Computed values

| crystal | space group | case | theory | remark | result |
|---|---|---|---|---|---|
| monoclinic hafnium(IV) oxide | - | Pd substituting for Hf, total spin moment of 1 μB in the -1 charge state and 0 μB in the -2 charge state, with a metastable structure in the -2 charge state | DD-r2SCAN | a lower electronic state was found; the host also self-traps holes; such barriers missed their lab check, and real ones can be far lower | classical hole capture barrier at charge -2 from the configuration coordinate diagram 2.05 eV; Marcus barrier for valence-band hole capture by the -2 charge state 1.66 eV |
| alpha-Al2O3 | R-3c | Br on O's site, net spin 2 μB at charge +3 and 1 μB at charge +2 | r²SCAN | one charge is never the lowest (negative U); the spin is unsure; one charge would lose its carrier to a band; such barriers missed their lab check, and real ones can be far lower | classical hole capture barrier at charge +2 from the configuration coordinate diagram 0.26 eV |
| wurtzite gallium mononitride | - | Tc substituting for Ga, total magnetic moment 1 μB for q = +1 and 0 μB for q = 0 | r²SCAN | from an extrapolated curve; such barriers missed their lab check, and real ones can be far lower | classical hole capture barrier at charge 0 from the configuration coordinate diagram 1.31 eV |
| 4H-carborundum | - | vacancy–vacancy complex (V$_\text{C}$–V$_\text{C}$), C_h–C_k site pair, M(q = +2) = 0 μ_B, M(q = +1) = 1 μ_B | DD-r2SCAN | from an extrapolated curve; such barriers missed their lab check, and real ones can be far lower | classical e⁻ capture barrier (CCD curve crossing, q$_{initial}$ = +2) 1.14 eV |
| beta-trisilicon tetranitride | - | H–O complex (H$_\text{i}$–O$_\text{i}$), total spin moment of 1 μB in the -2 charge state and 0 μB in the -3 charge state, with a metastable structure in the -3 charge state | HSE | one charge is never the lowest (negative U); the pair isn't bound at some charges; such barriers missed their lab check, and real ones can be far lower | classical e⁻ capture barrier (CCD curve crossing, q$_{initial}$ = -2) 0.41 eV |
| quartz (silicon(IV) oxide) | P3$_{2}$21 | Hf–vacancy complex (Hf$_\text{Si}$–V$_\text{O}$), total magnetic moment 0 μB for q = 0 and 1 μB for q = -1 | DD-r2SCAN | the same atoms are lower as another defect; from an extrapolated curve; such barriers missed their lab check, and real ones can be far lower | classical e⁻ capture barrier (CCD curve crossing, q$_{initial}$ = 0) 0.12 eV |
| monoclinic ZrO2 | P21/c | Li on Zr's site, net spin 0 μB at charge -1 and 1 μB at charge -2 | HISS | one charge is never the lowest (negative U); one vibration describes it poorly; from an extrapolated curve; such barriers missed their lab check, and real ones can be far lower | classical e⁻ capture barrier (CCD curve crossing, q$_{initial}$ = -1) 0.12 eV; non-radiative electron-capture barrier by Marcus theory, starting from charge state -1 0.03 eV |
| indium gallium zinc oxide | P2/m | P substituting for O, ordered-cation cell, O site, neighbours 3 In + 1 Zn, d$_{avg}$ = 2.12 Å, M = 0 μB (q = +7), M = 1 μB (q = +6), metastable at q = +6 | r²SCAN | it has rearranged away from the named sites; one charge is never the lowest (negative U); an unsure charge correction; from an extrapolated curve; such barriers missed their lab check, and real ones can be far lower | classical e⁻ capture barrier (CCD curve crossing, q$_{initial}$ = +7) 0.00 eV; non-radiative electron-capture barrier by Marcus theory, starting from charge state +7 0.00 eV; Marcus barrier for valence-band hole capture by the +6 charge state 0.01 eV |
| β-gallium sesquioxide | C2/m | Ni substituting for Ga, 6-fold O-coordinated Ga site, mean distance 2.00 Å, total magnetic moment 1 μB for q = 0 and 2 μB for q = -1 | HISS | a lower electronic state was found; the host also self-traps holes; from an extrapolated curve; such barriers missed their lab check, and real ones can be far lower | classical hole capture barrier at charge -1 from the configuration coordinate diagram 0.16 eV |
| ordered Hf$_{0.5}$Zr$_{0.5}$O$_{2}$ | Pc | O-site vacancy, 2Hf+2Zr-coordinated O site (mean 2.19 Å), net spin polarization 0 μB in the 0 charge state and 1 μB in the -1 charge state, 0 state taken in its metastable configuration | HISS | such barriers missed their lab check, and real ones can be far lower | classical e⁻ capture barrier (CCD curve crossing, q$_{initial}$ = 0) 0.01 eV; non-radiative electron-capture barrier by Marcus theory, starting from charge state 0 0.01 eV |
| cubic diindium trioxide | - | S substituting for O, total spin moment of 0 μB in the +4 charge state and 1 μB in the +3 charge state, with a metastable structure in the +4 charge state | HSE | the same atoms are lower as another defect; one charge is never the lowest (negative U); one vibration describes it poorly; from an extrapolated curve; such barriers missed their lab check, and real ones can be far lower | classical e⁻ capture barrier (CCD curve crossing, q$_{initial}$ = +4) 0.16 eV; non-radiative electron-capture barrier by Marcus theory, starting from charge state +4 0.02 eV |